1. (10-10) Pd5Zn surface (space group P-62m, No. 189), 4.1 Å thick film: DFT (r2SCAN) density of states within about 0.2 eV of the Fermi level 1.688 states/eV per atom
2. (100) HfNiGe2 surface (space group Pmn21, No. 31), 3.9 Å thick film: DFT (r2SCAN) density of states within about 0.2 eV of the Fermi level 0.344 states/eV per atom
3. (10-11) VMo6 surface (space group R-3m, No. 166), 11.2 Å thick film: r2SCAN+rVV10 density of states within about 0.2 eV of the Fermi level 0.616 states/eV per atom
4. layered perovskite Sr2RuO4 (space group I4/mmm), (100) surface, 3.8 Å film: DFT (PBEsol) density of states within about 0.2 eV of the Fermi level 0.698 states/eV per atom
5. Sc5FeZn4 (space group P4/mmm), (110) surface, 4.6 Å film: HSE12 density of states within about 0.2 eV of the Fermi level 0.700 states/eV per atom
6. (110) SrZrPt2 surface (space group P4/mmm, No. 123), 9.6 Å thick film: DFT (PBEsol) density of states within about 0.2 eV of the Fermi level 0.612 states/eV per atom
7. (010) Au2Ag3 surface (space group Immm, No. 71), 4.1 Å thick film: DFT (r2SCAN) density of states within about 0.2 eV of the Fermi level 0.328 states/eV per atom
8. SrPt2Ge (space group P63/mmc, No. 194): MS-B86bl density of states within about 0.2 eV of the Fermi level 0.472 states/eV per atom